Computed values

formula & system & method & remark & solute-induced change in the work of separation per solute atom in the Rice-Wang model, solute staying where cleavage leaves it (negative = embrittling) [eV] \\
\hline
ruthenium substituted for silicon at the Σ11 (113)[1-10] symmetrical tilt grain boundary in fluorite-structured NiSi2 & one solute atom per 0.72 nm² & RPBE & not checked against measurements; the cut leaves faces that lie above the crystal's plain ones & 1.66 \\